First-principles data

| crystal | space group | system | theory | result |
|---|---|---|---|---|
| NbRu2Ti (110) | Fm-3m | 6.6 Å thick | GGA-PBEsol | mean distance to the nearest neighbour 2.617 Å; distance between the film's outermost nuclei 4.487 Å; shortest distance between two atoms 2.548 Å |
| platinum diarsenide | - | thin (001)-oriented layer, approximately 11 Å thick, with Sb on the outermost As sites | GGA-PBEsol | mean distance to the nearest neighbour 2.516 Å; height between the outermost atoms 9.040 Å; distance from a replaced site to the nearest atom of the rest of the film 2.642 Å |
| rock-salt ScN | Fm-3m | (001) surface, 11.2 Å film | GGA-PBEsol | mean distance to the nearest neighbour 2.184 Å; distance between the film's outermost nuclei 8.831 Å; shortest distance between two atoms 2.163 Å |
| C40 CrSi2 | P6222 | (0001) surface, 6.3 Å film | r2SCAN meta-GGA | mean distance to the nearest neighbour 2.401 Å; distance between the film's outermost nuclei 4.293 Å; shortest distance between two atoms 2.331 Å |
| C3Si (11-20) | R3m | 7.1 Å thick | GGA-PBE | mean distance to the nearest neighbour 1.589 Å; distance between the film's outermost nuclei 5.935 Å; shortest distance between two atoms 1.433 Å |
| GeSi5W3 (010) | Fmm2 | 13.8 Å thick | GGA-PBE | mean distance to the nearest neighbour 2.558 Å; distance between the film's outermost nuclei 11.70 Å; shortest distance between two atoms 2.516 Å |
| Ge2SeTe | Pmc21 | 2D sheet, 1 monolayer | r²SCAN+rVV10 | mean distance to the nearest neighbour 2.590 Å; height between the outermost atoms 2.708 Å; lattice constant a 4.024 Å; lattice constant b 4.444 Å |
| WMo2 | P-3m1 | (10-10) surface, 11.5 Å film | DFT-LDA | mean distance to the nearest neighbour 2.594 Å; distance between the film's outermost nuclei 9.853 Å; shortest distance between two atoms 2.502 Å |
| alpha-gallium (010) | - | 15.3 Å thick | GGA-PBEsol | mean distance to the nearest neighbour 2.580 Å; distance between the film's outermost nuclei 13.53 Å; shortest distance between two atoms 2.530 Å |
| Al4Ga2Se3S3 | - | sheet | GGA-PBE | mean distance to the nearest neighbour 2.371 Å; height between the outermost atoms 5.049 Å; lattice constant a 3.703 Å; mean distance from Ga to its 4 nearest neighbours 2.454 Å; mean distance from Al to its 4 nearest neighbours 2.448 Å |
| CN2Ta3 (010) | Cm | 7.4 Å thick | GGA-PBEsol | mean distance to the nearest neighbour 2.121 Å; distance between the film's outermost nuclei 5.723 Å; shortest distance between two atoms 2.003 Å |
| WTeSe | Pm | sheet, 3 layers | PBE+D3(BJ) | mean distance to the nearest neighbour 2.620 Å; height between the outermost atoms 17.18 Å; mean spacing of the layers 6.599 Å |
| TaNbN2 | P-6m2 | (11-20) surface, 5.8 Å film | DFT-LDA | mean distance to the nearest neighbour 2.089 Å; distance between the film's outermost nuclei 4.190 Å; shortest distance between two atoms 2.025 Å |
| HfGe2 | - | (001) film, about 9 Å thick, with Nb for the outermost Hf | DFT-LDA | mean distance to the nearest neighbour 2.598 Å; height between the outermost atoms 7.727 Å; distance from a replaced site to the nearest atom of the rest of the film 2.562 Å |
| FeNi (100) | C2/m | 8.3 Å thick | GGA-PBE | mean distance to the nearest neighbour 2.470 Å; distance between the film's outermost nuclei 6.111 Å; shortest distance between two atoms 2.463 Å |
| BiGeScTe4 | R3m | 2D sheet, 2-layer | rev-vdW-DF2 | mean distance to the nearest neighbour 2.965 Å; height between the outermost atoms 24.57 Å; mean spacing of the layers 13.85 Å |
| Cd2Th (11-20) | P6/mmm | 7.5 Å thick | r2SCAN meta-GGA | mean distance to the nearest neighbour 3.090 Å; distance between the film's outermost nuclei 5.376 Å; shortest distance between two atoms 2.952 Å |
| rock-salt SrTe | Fm-3m | (110) surface, 14.0 Å film | GGA-PBEsol | mean distance to the nearest neighbour 3.239 Å; distance between the film's outermost nuclei 11.83 Å; shortest distance between two atoms 3.184 Å |
| TiB | Pnma | (001) surface, 4.5 Å film | GGA-PBEsol | mean distance to the nearest neighbour 1.959 Å; distance between the film's outermost nuclei 3.311 Å; shortest distance between two atoms 1.748 Å |
| Al2InN4Sc (110) | Imma | 8.7 Å thick | GGA-PBEsol | mean distance to the nearest neighbour 2.075 Å; distance between the film's outermost nuclei 6.827 Å; shortest distance between two atoms 1.979 Å |
| CoCu2 (311) | Fm-3m | 4.9 Å thick | GGA-PBEsol | mean distance to the nearest neighbour 2.365 Å; distance between the film's outermost nuclei 3.408 Å; shortest distance between two atoms 2.332 Å |
| EuGe2-type CaSi2 | P-3m1 | (11-20) surface, 11.6 Å film | GGA-PBEsol | mean distance to the nearest neighbour 2.601 Å; distance between the film's outermost nuclei 10.12 Å; shortest distance between two atoms 2.350 Å |
| Ga3S4Sb (100) | I4/mmm | 11.0 Å thick | GGA-PBE | mean distance to the nearest neighbour 2.568 Å; distance between the film's outermost nuclei 8.251 Å; shortest distance between two atoms 2.492 Å |
| TiS | P-6m2 | (11-20) surface, 9.7 Å film | GGA-PBEsol | mean distance to the nearest neighbour 2.413 Å; distance between the film's outermost nuclei 8.369 Å; shortest distance between two atoms 2.381 Å |
| Bi2O2Se | I4/mmm | (100) surface, 3.9 Å film | GGA-PBE | mean distance to the nearest neighbour 2.289 Å; distance between the film's outermost nuclei 1.982 Å; shortest distance between two atoms 2.117 Å |
| WC-type niobium mononitride (11-20) | - | 8.9 Å thick | GGA-PBE | mean distance to the nearest neighbour 2.159 Å; distance between the film's outermost nuclei 7.215 Å; shortest distance between two atoms 2.057 Å |
| GePt2Si (100) | Pmn21 | 5.4 Å thick | GGA-PBEsol | mean distance to the nearest neighbour 2.406 Å; distance between the film's outermost nuclei 3.807 Å; shortest distance between two atoms 2.364 Å |
| Sc4SeTe5 | Cm | 2D sheet, 1 monolayer | rVV10 | mean distance to the nearest neighbour 2.824 Å; height between the outermost atoms 7.497 Å; lattice constant a 3.892 Å; lattice constant b 14.87 Å |
| GaAlP2 | P-4m2 | (100) surface, 9.6 Å film | DFT-LDA | mean distance to the nearest neighbour 2.323 Å; distance between the film's outermost nuclei 8.050 Å; shortest distance between two atoms 2.299 Å |
| AlAu (010) | P21/m | 7.0 Å thick | GGA-PBE | mean distance to the nearest neighbour 2.543 Å; distance between the film's outermost nuclei 5.007 Å; shortest distance between two atoms 2.519 Å |
| GeO4Si (100) | Cmmm | 15.2 Å thick | r2SCAN meta-GGA | mean distance to the nearest neighbour 1.778 Å; distance between the film's outermost nuclei 14.68 Å; shortest distance between two atoms 1.682 Å |
| HfZr | R-3m | (10-10) surface, 6.4 Å film | GGA-PBE | mean distance to the nearest neighbour 3.005 Å; distance between the film's outermost nuclei 5.172 Å; shortest distance between two atoms 2.961 Å |